Calculated properties

r²SCAN run on an O vacancy with added 2 H near the interface of amorphous HfO2 on amorphous InGaZnO4, 6.3 Å into the amorphous InGaZnO4 from interface 1 (remark: one site in one model; a nearby site is lower; a lower state of another sort isn't counted; a lower structure may be missing; the passivant doesn't stay bonded at the defect; includes a wider rearrangement of the stack; not checked against measurements) finished: binding energy of 2 H atoms relative to separate interstitials 5.8 Å into amorphous InGaZnO₄ (positive if bound), Fermi level at the amorphous InGaZnO₄ valence-band edge = -0.86 eV, interstitial-H binding energy (positive if bound) relative to 2 separate H_i 5.8 Å into amorphous InGaZnO₄, Fermi energy at the a-InGaZnO₄ gap center = -0.86 eV, binding energy relative to 2 separated H interstitials 5.8 Å deep in amorphous InGaZnO₄ (positive for binding), with the Fermi level at the a-InGaZnO₄ CBM = -0.86 eV